{"compound": "pristine (001) facet of m-HfO2", "system": "F atom (bonded to Xe) of intact adsorbed XeF2, 0.95 nm⁻² coverage", "method": "r2SCAN on r2SCAN+rVV10 geometries", "remark": "the surface is metastable, as it has a lower form; at best metastable, as a reacted form is lower; less sure, as electrons probably drifted into a level that the hole pulls down", "Bader charge of F with the core hole (hole charge included) [e]": 0.04, "Bader electron gain ΔN of the adsorbate in response to core ionization (overestimates the transferred charge)": 0.51}